formula & symmetry & system & method & formation energy [eV] \\
\hline
tetragonal SrLa$_{3}$Al$_{4}$O$_{12}$ & P4/mmm, tetragonal & neutral missing oxygen atom, O-rich chemical potentials & r2SCANh & -0.50 \\
orthorhombic TlCuCd$_{2}$S$_{4}$ & Pmn2$_{1}$, orthorhombic & neutral missing cadmium atom, Cd-rich chemical potentials & r2SCAN+rVV10 & 2.52 \\
rhombohedral CrZr$_{15}$O$_{6}$N$_{18}$ & R3, rhombohedral & neutral missing nitrogen atom, N-rich chemical potentials & r2SCAN & -0.53 \\
tetragonal FeCo$_{2}$Pd$_{3}$ & P4/mmm, tetragonal & neutral missing iron atom, Fe-rich chemical potentials & r2SCAN & 2.36 \\
Cs7Zn12InSe16 & P1 & neutral Zn vacancy, Zn-rich & r2SCAN+rVV10 & -1.09 \\
orthorhombic Tl$_{12}$Ru$_{12}$O$_{41}$ & Imm2, orthorhombic & neutral missing oxygen atom, O-rich chemical potentials & r2SCAN & 0.53 \\
orthorhombic Ta$_{3}$Ru$_{8}$Sn$_{5}$ & Cmmm, orthorhombic & neutral missing ruthenium atom, Ru-rich chemical potentials & r2SCAN & 0.55 \\
Tl2CuVSe4 & C2 & neutral Cu vacancy, Cu-rich & r2SCAN+rVV10 & 1.28 \\
monoclinic Ce$_{2}$AlN$_{3}$ & C2/c, monoclinic & neutral missing nitrogen atom, N-rich chemical potentials & r2SCAN & 3.39 \\
tetragonal TlAgMgHgSe$_{4}$ & I$\bar{4}$, tetragonal & neutral missing thallium atom, Tl-rich chemical potentials & r2SCAN & 3.05 \\
tetragonal InPaO$_{4}$ & I4$_{1}$/a, tetragonal & neutral missing oxygen atom, O-rich chemical potentials & r2SCAN & 4.25 \\
Y8Al3AsO19 & P21 & neutral O vacancy, O-rich & r2SCAN & 2.90 \\
orthorhombic InHf$_{3}$N$_{5}$ & Cmcm, orthorhombic & neutral missing nitrogen atom, N-rich chemical potentials & r2SCAN & 2.02 \\
tetragonal LiAgHgGeSe$_{4}$ & I$\bar{4}$, tetragonal & neutral missing germanium atom, Ge-rich chemical potentials & r2SCAN+rVV10 & 3.19 \\
Ca2WTeO8 & I-4 & neutral O vacancy, O-rich & r2SCAN & 1.29 \\
rhombohedral ThMo$_{6}$Te$_{8}$ & R$\bar{3}$, rhombohedral & neutral missing tellurium atom, Te-rich chemical potentials & r2SCAN & 2.24 \\